Q: What does r2SCAN+rVV10 give for the etch step *Ga + *NH + HF(g) + NH3(g) → *Ga-F + *NH-H + NH3(g) (HF splitting its H-F bond over Ga and NH, with NH3 as the proton's relay) on GaN(10-10) facet whose top Ga atoms each carry one NH2 and whose top N atoms each carry one H (simulation cell of 0.99 nm²)?
A: The zero-point contribution to the pre-reaction co-adsorption energy of the two molecules is 0.17 eV.